C2 Nd2 Re1 in Pnma, No. 62 by r²SCAN -> L* (CIELAB colour) 73, colour parameter a* -3, CIELAB yellow-blue coordinate b* 8, C*ab 9
Ag1 Rb2 S4 Ta1 in Fddd, No. 70 by r2SCAN+rVV10 -> sulfur 3p band centre (filled states only, valence band top at zero) -2.02 eV
Ca6Mg2Ir in Fm-3m by r²SCAN -> EFG tensor eigenvalue Vzz for Ca -2.33 ×10²¹ V/m², Ca-site field-gradient asymmetry parameter 0.00, magnitude of the Ca quadrupole coupling constant 2.30 MHz, Ca NQR frequency ν_NQR (highest line) 0.493 MHz, EFG tensor eigenvalue Vzz for Mg 0.00 ×10²¹ V/m², EFG tensor eigenvalue Vzz for Ir 0.00 ×10²¹ V/m²
Co1 O4 Pd1 Zn1 in Imma, No. 74 by r2SCAN+U -> incompressibility 170 GPa